Calculations on atomic F on the Si/Ti-terminated C54-TiSi2(131) surface (axes a < b < c, the most weakly bound atom of an adsorbed layer of 5.4 F atoms/nm² (4 per cell), with the others left on the surface, most stable site) with rev-vdW-DF2 yield a vibrational wavenumber of F in the frozen host (lowest of its three modes) of 134 cm⁻¹, a second lowest of the three F normal-mode frequencies in a rigid host of 192 cm⁻¹ and a highest of the three vibrational frequencies of F (host atoms fixed) of 459 cm⁻¹.
Calculations on a single F atom inserted into amorphous Ta75Si25 (in one cell, at the most stable site, with nearby atoms Ta 2.09, Ta 2.17, Ta 2.21, Ta 2.22 Å away) with r²SCAN (remark: a learned potential made the glass) yield a vibrational frequency ν_min of F (lowest of 3 modes, fixed host) of 308 cm⁻¹, a middle of the three F normal-mode frequencies in a rigid host of 392 cm⁻¹ and a highest of the three F vibrational frequencies with host atoms fixed of 432 cm⁻¹.